First-principles data

compound; symmetry; functional; result
Ni₈PtW₂; C2/m, #12; r²SCAN; "shear modulus G 102 GPa; Young modulus 269 GPa; negative ratio of transverse to axial strain 0.32; ρ 13.2 g/cm^3; hydrostatic bulk modulus 248 GPa; universal anisotropic index 1.2"
NiFe2(PO4)2; P21; r²SCAN+U; 46 component of the elastic stiffness tensor in Voigt notation -11.1 GPa
CoPt₂Zr; P4/mmm, #123; r²SCAN; "optical dielectric constant (real part, 633 nm) 12; optical dielectric constant (imaginary part, 633 nm) 41"
IrNiScSi₃; I4/mmm, #139; r²SCAN; "reflectance at 450 nm 47 %; reflectance at 550 nm 47 %; reflectance at 633 nm 46 %; reflectance at 650 nm 47 %"
AlCl₆NaV; P-31c, #163; r²SCAN+U shifted to the HSE06 gap; "photon energy hν at the 1 per micron onset of direct absorption 4.39 eV; calculated excess of the optical onset over the energy gap 0.11 eV; photon energy hν at the 10 per micron onset of direct absorption 6.63 eV; absorption coefficient at 589 nm from direct transitions 0.00 per μm; limiting efficiency of a 0.5-micrometre-thick solar cell based on the direct absorption spectrum 0.0 %"
CePPuS; R3m, #160; r²SCAN; "closest Pu–P contact distance 2.85 Å; closest Pu–S contact distance 2.87 Å; closest Ce–P contact distance 2.89 Å"
AcS₄Y₂; Cmcm, #63; r²SCAN; "optical dielectric constant (real part, 633 nm) 2.8; optical dielectric constant (imaginary part, 633 nm) 1.1"
MoN₄Rb₂Ti; I-4, #82; r²SCAN shifted to the HSE06 gap; "n⊥c (λ = 589 nm) 2.91; nc(589 nm) 2.89"
Cl₆CsSmSr; P-31c, #163; r²SCAN+rVV10; electron band mass 9.30 m0
C₁₀H₁₈Cl₄CoN₂O₂; P-1, #2; r²SCAN+rVV10; magnetic polarization J 0.090 T
AuBa₈Bi₅; I-4, #82; r²SCAN+rVV10; "5p orbital population per Ba atom (occupied states) 6.0; occupied Ba 5p band centre relative to the VBM -13.60 eV; 5d orbital population per Au atom (occupied states) 9.9; occupied Au 5d band centre relative to the VBM -3.99 eV; 6s orbital population per Bi atom (occupied states) 1.8; occupied Bi 6s band centre relative to the VBM -9.39 eV"
Br₅CdGeTl; C2/c, #15; r²SCAN+rVV10; "magnitude of e²qQ/h at the Ge site 22.3 MHz; highest pure quadrupole resonance frequency of germanium 3.71 MHz"
BaFe(PO4)(OH); P212121; r²SCAN+U; ρ 4.56 g/cm^3
KCdUTe3; P21/m; r²SCAN+rVV10; atomic volume 36.4 Å³/atom
Pt₃Rh₃Zr₂; Pmmm, #47; r²SCAN; "electric field gradient Vzz at Zr 0.65 ×10²¹ V/m²; zirconium electric field gradient (EFG) asymmetry parameter 0.80; magnitude of e²qQ/h at the Zr site 2.79 MHz; highest pure quadrupole resonance frequency of zirconium 0.762 MHz"
Ag₃GaSc₄; P4/mmm, #123; r²SCAN; "11 component of the elastic stiffness tensor in Voigt notation 116 GPa; 12 component of the elastic stiffness tensor in Voigt notation 73.4 GPa; 13 component of the elastic stiffness tensor in Voigt notation 76.5 GPa; 33 component of the elastic stiffness tensor in Voigt notation 111 GPa; 44 component of the elastic stiffness tensor in Voigt notation 55.3 GPa; 66 component of the elastic stiffness tensor in Voigt notation 52.1 GPa"